Calculated properties

DFT (r2SCAN) predicts that Hf2Al6Si (C2/m) has a free-carrier plasma energy without interband screening of 4.59 eV, a lowest of the three principal unscreened plasma energies of 3.78 eV, a first (lowest) plasmon energy of 17.17 eV, a plasmonic figure of merit −ε′/ε″ at 633 nm of 0.11, a solar absorptance of an opaque sample of 35 % and a T_vis of a 10 nm film of 14 %.

DFT (r2SCAN) predicts that hexagonal TaPtSi (P-62m) has a plasma frequency of 2.53 eV, an rms electron group velocity at EF of 2.64 ×10⁵ m/s, a figure of merit ρ0λ of 24.7 ×10⁻¹⁶ Ω m², a minimum plasma frequency of 2.33 eV, a maximum plasma energy ħω_p of 2.87 eV and a ρ0λ along the best axis of 21.0 ×10⁻¹⁶ Ω m².

DFT (r2SCAN) gives Mg4Ni3In8 (P-4m2) a reflectivity at 450 nm of 72 %, a reflectivity at 550 nm of 71 %, a reflectivity at 633 nm of 76 % and a reflectivity at 650 nm of 77 %.

DFT (r2SCAN) gives monoclinic Ti3Ni2Pd2As4 (Pm) an average Bader volume of Ti of 10.3 Å³, an average Bader volume of Ni of 12.6 Å³, an average Bader volume of Pd of 18.2 Å³ and an average Bader volume of As of 19.9 Å³.

DFT (r2SCAN) gives monoclinic Li2HoSbS4 (P2/m) an effective mass of holes at 13° to the c-axis of 0.18 mₑ, a hole effective mass at 13 degrees from the direction perpendicular to the bc plane of 0.71 mₑ and a mh* (∥ b) of 0.99 mₑ.

DFT (r2SCAN) gives Y4Fe3B6 (C2/m) an elastic tensor component C46 of -7.4 GPa.

r2SCAN+rVV10 gives C4H12Cl4S2Sn (P21/c) an average electron effective mass of 1.50 mₑ.

DFT (r2SCAN) gives tetragonal Zr4IrCu (I422) an average volume per atom of 19 A^3/atom.

r2SCAN+rVV10 predicts that rhombohedral Cs4PtAs2 (R-3m) has an average electron effective mass of 1.80 mₑ.

r2SCAN+rVV10 gives Y6BiAs2Se3 (C2/m) an ε1 at 633 nm of 4.4 and an imaginary part of the dielectric function at 633 nm of 3.5.

DFT (r2SCAN) gives orthorhombic ScMoAl (Imma) an E_form of -0.3 eV per atom.

DFT (r2SCAN) predicts that Ba6AgIn5 (Cmmm) has a volume-normalized absorption cross section of a small nanosphere in water (400–700 nm) of 32 μm²/μm³ and a volume-normalized absorption cross section of a small nanosphere in water (700–1350 nm) of 6.9 μm²/μm³.